Simulation summary

Q: What does DFT-PBEsol give for Sb incorporated on the Ge sublattice in PbGeCSi (P3m1, no. 156) (Sb doping level: 11.1%)?
A: The lattice constant a is 3.818 Å, the lattice constant c is 6.343 Å, the mean distance from the doped site to its 3 nearest neighbours is 2.542 Å and the change in volume per atom is 1.775 %.